Simulation summary

| compound | symmetry | case | method | distance from Nb to its nearest atom (at the core, charge +1) [Å] | Löwdin charge of Nb (at the core, charge +1) [e] | distance of its best site from the core's centre (charge +1) [Å] | excess Voronoi volume of its best site in the clean core (charge +1) [%] |
|---|---|---|---|---|---|---|---|
| SiC | P63mc | Nb on Si's site at the Si core of the Frank partial of vacancy type, 4H polytype, Burgers vector 1/4[0001], line along ⟨11-20⟩, fault plane (0001), lowest core structure found, one defect per 12.3 Å of line | DFT (r2SCAN) | 2.06 | 1.22 | 2.0 | 13.7 |